{"compound": "W2Se3Te", "system": "sheet", "method": "DFT-HSE06", "calculated smallest direct gap [eV]": 1.904}
{"compound": "Ge5C", "space_group": "I-4m2", "method": "vdW-DF-cx", "density of states within about 0.2 eV of the Fermi level [states/eV per atom]": 0.104}
{"compound": "AgTaO3", "space_group": "No. 167", "method": "DFT-r2SCAN", "elastic Debye temperature [K]": 426.6}
{"compound": "HfWN2", "space_group": "Pmm2", "method": "RPBE", "density of states within about 0.4 eV of the Fermi level [states/eV per atom]": 0.074}
{"compound": "InCu3O2", "space_group": "No. 166", "method": "DFT-r2SCAN", "density of states within about 0.2 eV of the Fermi level [states/eV per atom]": 0.055}
{"compound": "GeZrO4", "space_group": "No. 115", "method": "TPSS", "calculated smallest direct gap [eV]": 1.019}
{"compound": "InGaSe2", "system": "sheet", "method": "PBE+D3", "mean in-plane Young's modulus of the sheet [N/m]": 57.43}
{"compound": "Sc4GaN5", "space_group": "No. 166", "system": "in the unit cell of Sc4InN5", "method": "PET-OMAD-S (machine-learned potential)", "lowest optical phonon at the zone centre (negative if imaginary) [cm⁻¹]": 72.43}
{"compound": "W3MoO12", "space_group": "No. 25", "system": "biaxially strained by +1.6% in the (001) plane", "method": "DFT-PBE", "calculated band gap [eV]": 0.25}
{"compound": "hexagonal WC", "space_group": "No. 187", "method": "DFT-r2SCAN", "density of states within about 0.2 eV of the Fermi level [states/eV per atom]": 0.147}
{"compound": "ZrTiMoSi6", "space_group": "No. 3", "method": "MACE-MPA-0 (machine-learned potential)", "remark": "without LO-TO splitting", "highest zone-center phonon [cm-1]": 380}
{"compound": "GaAs", "system": "+1% uniaxial deformation along [111]", "method": "DFT-PBEsol", "lowest optical phonon at the zone centre (negative if imaginary) [cm⁻¹]": 258.9}